## tetragonal KSbF6 in P42/mcm, tetragonal
revTPSS results
average electron effective mass: 0.98 mₑ

## Mo2CoNi in Pmmm, orthorhombic
DFT-PBEsol results
mean atomic volume: 12.6 Å3/atom

## Fe5Co3Pt2 in R-3m, rhombohedral
DFT-PBE results
E_form: -0.06 eV atom⁻¹

## SnCdGe2P4 in Cm, monoclinic
WC results
remark: doubtful: it includes the strain energy of another functional's geometry
E_form: 0.21 eV atom⁻¹